DFT results

| formula | symmetry | theory | remark | result |
|---|---|---|---|---|
| AgPd₄Ba₂Sb₃ | No. 115 | r2SCAN meta-GGA | - | mean Bader charge (Ba) 1.31 e; mean Bader charge (Pd) -0.56 e; mean Bader charge (Ag) -0.07 e; mean Bader charge (Sb) -0.10 e |
| BiLaSb₂ | No. 123 | r²SCAN+rVV10 | - | band centre from the Fermi level (filled shells, Bi 6p) -2.97 eV; electrons per atom (filled shells, Sb 5s) 1.7; band centre from the Fermi level (filled shells, Sb 5s) -9.08 eV; electrons per atom (filled shells, Sb 5p) 3.3; band centre from the Fermi level (filled shells, Sb 5p) -2.68 eV |
| Ti₂Y₂KO₅S₂ | No. 123 | HSE06 hybrid DFT | - | sizes of the largest moments within atomic spheres (Ti) 0.35 μB |
| PrHF₁₀B₂ | No. 11 | r²SCAN shifted to the HSE06 gap | - | refractive index at long wavelengths 1.39; electronic permittivity 1.94; refractive index at 589 nm 1.40; birefringence at long wavelengths 0.009; birefringence at 589 nm 0.009; Abbe number 120 |
| Pd₃SrGe₂ | No. 74 | r2SCAN meta-GGA | - | nearest neighbours (Pd–Ge) 2.52 Å; nearest neighbours (Sr–Pd) 3.25 Å |
| ordered PbZr₀.₈Ti₀.₂O₃ | No. 1 | r2SCAN meta-GGA | - | nearest neighbours (Ti–O) 1.85 Å; nearest neighbours (Zr–O) 2.00 Å; nearest neighbours (Pb–O) 2.41 Å |
| Mg2NiCu | Fm-3m | r2SCAN meta-GGA | - | shear modulus 40.6 GPa; Young's modulus 105 GPa; Poisson ratio 0.30; density 4.92 g/cm³; hydrostatic bulk modulus 87.3 GPa; universal anisotropy index 3.1 |
| PtSrN | No. 131 | r2SCAN meta-GGA | - | electrons per atom (filled shells, Pt 5d) 8.6; band centre from the Fermi level (filled shells, Pt 5d) -3.84 eV; electrons per atom (filled shells, N 2p) 4.4; band centre from the Fermi level (filled shells, N 2p) -4.65 eV |
| RhCoFe₆ | No. 65 | r2SCAN meta-GGA | - | colour CIELAB (L*) 79; colour CIELAB (a*) -1; colour CIELAB (b*) 1; colour CIELAB (C*) 1 |
| ScHfRhGa | P4mm | r2SCAN meta-GGA | metallic, and in good metals electrons carry most of the heat | bulk over shear modulus 2.75; longitudinal sound speed 4.36 km/s; transverse sound speed 2.16 km/s; mean sound speed 2.42 km/s; Debye temperature 276 K; minimum lattice thermal conductivity 0.71 W/(m K) |
| BeCdO₂ | No. 122 | r²SCAN shifted to the HSE06 gap | - | refractive index at long wavelengths 1.99; electronic permittivity 3.95; refractive index at 589 nm 2.05; birefringence at long wavelengths 0.031; birefringence at 589 nm 0.028; Abbe number 17 |
| Ti3Rh2Sn3 | P-62m | r2SCAN meta-GGA | - | electrons per atom (filled shells, Ti 3d) 2.9; band centre from the Fermi level (filled shells, Ti 3d) -2.03 eV; electrons per atom (filled shells, Rh 4d) 8.4; band centre from the Fermi level (filled shells, Rh 4d) -2.98 eV; electrons per atom (filled shells, Sn 5s) 1.4; band centre from the Fermi level (filled shells, Sn 5s) -8.05 eV |
| MnCrTa₄ | No. 123 | r2SCAN meta-GGA | - | states at the Fermi level 0.63 per eV per atom |
| Na3IrCl7 | Cm | r²SCAN+rVV10 shifted to the HSE06 gap | - | theoretical onset above band gap 0.12 eV; onset of direct absorption at 10 per μm 2.20 eV; direct absorption at 589 nm 0.013 per μm; efficiency of an ideal solar cell 0.5 μm thick by direct absorption 20.4 % |
| BaCrPdAs2 | I-4m2 | r²SCAN+SOC | - | magnetic anisotropy constant 0.59 MJ/m³; magnetic anisotropy energy 0.41 meV per magnetic atom |
| ZnHgCsF₆ | No. 74 | r2SCAN meta-GGA | - | sizes of spin moments (with spin-orbit coupling, Hg) 0.22 μB; net spin moment (with spin-orbit coupling) 0.89 μB per formula unit |